| Formula | Symmetry | Case | Method | Result |
|---|---|---|---|---|
| Al₃Ga₄PAs₆ | R3m | under uniaxial strain of -1.5% in the [0001] direction | SevenNet-0 (machine-learned potential) | lowest optical phonon at the zone centre (negative if imaginary) 34.11 cm⁻¹ |
| ordered Zn₀.₅Hg₀.₅PbS₂ | P4̄2m | keeping the ZnCd₂HgS₄ lattice | PET-OMat-S (machine-learned potential) | lowest optical phonon at the zone centre (negative if imaginary) -61.81 cm⁻¹ |
| In2Al3AsBi4 | R3m | - | DFT (PBEsol) | lowest optical phonon at the zone centre (negative if imaginary) 19.77 cm⁻¹ |
| CuPS3 | P42/mnm | +3.6% uniaxial strain along [001], other dimensions held | DFT (r2SCAN) | lowest optical phonon at the zone centre (negative if imaginary) 42.26 cm⁻¹; mean electronic relative permittivity 6.462; long-wavelength refractive index (mean over directions) 2.542 |
| ordered Zn₀.₅Hg₀.₅Se₀.₂₅Te₀.₇₅ | P3m1 | -0.8% isotropic strain within the (101̄0) plane | DFT (PBEsol) | lowest optical phonon at the zone centre (negative if imaginary) 19.36 cm⁻¹ |
| Au₂VNb | P4/mmm | -1.5% isotropic strain within the (110) plane | hybrid DFT (HSE06) | lowest optical phonon at the zone centre (negative if imaginary) 78.59 cm⁻¹ |
| Si₂CGe | Fmm2 | - | GFN1-xTB (tight binding) | lowest optical phonon at the zone centre (negative if imaginary) 132.5 cm⁻¹ |
| CdCu₂GeTe₄ | I4̄2m | under uniaxial strain of -0.8% in the [001] direction | PET-OMat-S+D3(BJ) (machine-learned potential) | lowest optical phonon at the zone centre (negative if imaginary) 30.66 cm⁻¹ |